## selenium-substituted monoclinic Hf₀.₅Zr₀.₅O₂, space group P21/c, with Se on 1.56% of anion sites, relaxed lattice parameters and positions (zero stress), one Hf₁₆Zr₁₆O₆₃Se SQS, no configurational averaging
r²SCAN+rVV10 results
remark: not checked against measurements
isotropic aggregate bulk modulus, (K_V + K_R)/2: 180 GPa
shear modulus (Voigt–Reuss–Hill average): 99 GPa